- In$_{5}$GaN$_{6}$ in No. 157: HSE06 hybrid DFT formation enthalpy -0.02 eV/atom
- ZnS in No. 166: HSE06+D3(BJ) calculated band gap 3.11 eV [lab value: ZnS (phase not stated): band gap 3.68 eV (bulk, approximate value)]